Simulation summary

Formula & Theory & Remark & Result \\
\hline
ZnTe(110) covered by Hf₃Al₃C₅(0001) & r2SCAN+rVV10 & this method failed a lab check: work of separation & work of separation 1.45 J/m² \\
nitrogen in silver at 750 K & r2SCAN & - & free energy of segregation to grain boundaries -0.194 eV; segregation energy at the deepest site -0.578 eV; volume added per dissolved atom 11.4 Å³ \\